## hexagonal GaN (layered, sheets fixed flat) with an average Sc cation-site occupancy of 41.7% and the dopants limited to every second layer perpendicular to c, σ = 0, Ga28Sc20N48 supercell
PBEsol results
cell parameter a: 3.503 Å
cell length c: 4.477 Å

## polar Pca2₁ HfO2 with cation-site fractions of 12.5% La and 6.25% Mo, fully relaxed, single Hf26La4Mo2O64 SQS
LDA results
remark: not checked against measurements
cell parameter a: 5.259 Å
lattice parameter b: 5.060 Å
cell length c: 5.076 Å

## layered hexagonal (held flat) AlN with Mg on 16.7% of the cation sites and Ta on 8.33% of the cation sites, clamped to the wurtzite phase's (0001) plane at -2% biaxial strain, one quasi-random Al36Mg8Ta4N48 cell
r2SCAN results
remark: not checked against measurements
cell parameter a: 3.120 Å
cell length c: 4.575 Å

## polar orthorhombic (Pca21) HfO2 with Pr on 6.25% of the cation sites and compensating vacancies on 1.56% of the O sites, stress-free, one quasi-random Hf30Pr2O63 cell
PBEsol results
remark: not checked against measurements
cell parameter a: 5.256 Å
lattice parameter b: 5.042 Å
cell length c: 5.082 Å

## Ca/Ti co-doped rocksalt AlN with 4.17% Ca and 4.17% Ti on the cation sites, fully relaxed, single Al44Ca2Ti2N48 SQS
PBEsol results
remark: not checked against measurements
cell parameter a: 4.093 Å

## wurtzite Ga0.75Sc0.25N alloyed with Gd at 16.7% of the cation sites, fully relaxed, single Ga28Sc12Gd8N48 SQS
PBEsol results
remark: not checked against measurements
cell parameter a: 3.394 Å
cell length c: 5.222 Å

## wurtzite Al0.67Sc0.33N with B on 8.33% of the cation sites, (0001) film at +2% biaxial strain, one quasi-random Al28Sc16B4N48 cell
r2SCAN results
remark: not checked against measurements
cell parameter a: 3.312 Å
cell length c: 4.813 Å

## Pca2₁ ZrO2 with 18.8% Y on cation sites, compensated by vacancies on 4.69% of O sites, fully relaxed, single Zr26Y6O61 SQS
r2SCAN results
remark: the polar phase is strongly distorted; a more distorted form of the stress-free polar phase is lower
cell parameter a: 5.258 Å
lattice parameter b: 5.139 Å
cell length c: 5.175 Å

## wurtzite AlN with B on 2.08% of the cation sites, stress-free, one quasi-random Al47BN48 cell
PBEsol results
remark: not checked against measurements
cell parameter a: 3.102 Å
cell length c: 4.966 Å

## rocksalt (RS) Al0.75Sc0.25N supercell with 18.8 substitutional Mg atoms per 100 cation sites and 6.25 compensating vacancies per 100 N sites, fully relaxed, single Al27Sc12Mg9N45 SQS
r2SCAN+rVV10 results
remark: not checked against measurements
cell parameter a: 4.235 Å

## wurtzite ZnO alloyed with Mg at 16.7% of the cation sites, fully relaxed, single Zn40Mg8O48 SQS
LDA results
remark: not checked against measurements
cell parameter a: 3.195 Å
cell length c: 5.138 Å

## Y-doped layered hexagonal Al0.75Sc0.25N (16.7% of cation sites, layers held flat), εxx = εyy = +1% referred to the wurtzite phase's (0001) plane, one SQS realization, Al28Sc12Y8N48
LDA results
remark: not checked against measurements
cell parameter a: 3.368 Å
cell length c: 4.512 Å

## RP-phase Sr2TiO4, (001) film at +2% biaxial strain, space group Fmm2, the ideal Ruddlesden-Popper cell's axes a ≤ b
PBEsol results
remark: not checked against measurements
lattice parameter along the a axis: 3.949 Å
b: 3.949 Å
unit-cell dimension c: 12.335 Å
volume per f.u.: 96.20 Å3
mean angle subtended at a shared anion by adjacent octahedral cations: 178.4 deg

## perovskite BaTiO3:Zr (5 Zr_Ti per 8 f.u.), one quasi-random cell, stress-free, space group Amm2, pseudocubic axes a ≤ b ≤ c
r2SCAN+rVV10 results
remark: not checked against measurements; functionals give different space groups
lattice parameter along the a axis: 4.099 Å
b: 4.146 Å
unit-cell dimension c: 4.146 Å
volume per f.u.: 70.47 Å3
mean angle subtended at a shared anion by adjacent octahedral cations: 176.2 deg
maximum deviation from 90° of the angles between lattice vectors: 0.1 deg

## polar Pca2₁ HfO2 with cation-site fractions of 3.12% Sc and 3.12% Nb, fully relaxed, single Hf30ScNbO64 SQS
r2SCAN results
remark: not checked against measurements
cell parameter a: 5.244 Å
lattice parameter b: 5.024 Å
cell length c: 5.056 Å

## the 180° domain wall on (10-10) in wurtzite Al0.667Ca0.167Si0.167N, the zigzag inversion boundary IDB*, one random arrangement of 216 sites
r2SCAN+rVV10 results
a (single domain): 3.185 Å
monodomain lattice parameter c: 5.067 Å

## RP-phase Sr4Ti3O10, (001) film clamped to the lattice of SrRuO3, space group Cmc21, the ideal Ruddlesden-Popper cell's axes a ≤ b
PBEsol results
remark: not checked against measurements; its symmetry isn't settled
lattice parameter along the a axis: 3.900 Å
b: 3.900 Å
unit-cell dimension c: 27.950 Å
volume per f.u.: 212.56 Å3
mean angle subtended at a shared anion by adjacent octahedral cations: 176.8 deg

## rutile TiO2 with 1 Ti replaced by Be and 2 interstitial hydrogen in a supercell of 16 formula units, lowest-energy config. found, stress = 0, SG P1, ideal rutile axes, a ≤ b
r2SCAN+rVV10 results
remark: not checked against measurements; the rutile cell is partly reconstructed; the rutile cell can't hold a distortion that may lower it
lattice parameter along the a axis: 4.587 Å
b: 4.646 Å
unit-cell dimension c: 2.940 Å
volume per f.u.: 31.33 Å3
maximum deviation from 90° of the angles between lattice vectors: 0.2 deg

## wurtzite ZnO alloyed with Sr at 8.33% of the cation sites, fully relaxed, single Zn44Sr4O48 SQS
HSE06 results
remark: not checked against measurements
cell parameter a: 3.310 Å
cell length c: 5.270 Å

## wurtzite GaN alloyed with La at 41.7% of the cation sites, fully relaxed, single Ga28La20N48 SQS
HSE06 results
remark: not checked against measurements
cell parameter a: 3.572 Å
cell length c: 5.535 Å

## rock salt AlN with Sc on 37.5% of the cation sites, stress-free, one quasi-random Al30Sc18N48 cell
r2SCAN results
cell parameter a: 4.239 Å

## Lu-substituted anatase TiO2 with 2 Lu on the Ti sublattice and 1 vacancy on the O sublattice per 16 f.u., lowest-energy config. found, stress = 0, SG Pm, ideal anatase axes a ≤ b
LDA results
remark: not checked against measurements
lattice parameter along the a axis: 3.763 Å
b: 3.765 Å
unit-cell dimension c: 9.758 Å
volume per f.u.: 34.56 Å3
maximum deviation from 90° of the angles between lattice vectors: 0.1 deg

## zinc-blende-type AlN alloyed with Zn and Ti at cation fractions of 12.5% and 12.5%, respectively, fully relaxed, single Al36Zn6Ti6N48 SQS
LDA results
remark: not checked against measurements
cell parameter a: 4.388 Å

## Gd–Ge co-doped polar o-phase Hf0.5Zr0.5O2 (Pca2_1) with Gd on 6.25% and Ge on 3.12% of cation sites, compensated by vacancies on 1.56% of O sites, fully relaxed, single Zr15Hf14Gd2GeO63 SQS
r2SCAN+rVV10 results
remark: not checked against measurements
cell parameter a: 5.258 Å
lattice parameter b: 5.064 Å
cell length c: 5.094 Å